Zn4Cu (space group C2/m, no. 12), uniaxial strain ∥ [100]: +3% / AM05 / N(E) within ~0.2 eV of EF 0.186 states/eV per atom
CaLu2ZrCu4 (space group R-3m), +0.75% uniaxial strain along [0001] / DFT (PBE) / N(E) within ~0.2 eV of EF 0.762 states/eV per atom / elastic strain energy 0.145 meV atom⁻¹ / uniaxial normal stress (compression negative) 0.514 GPa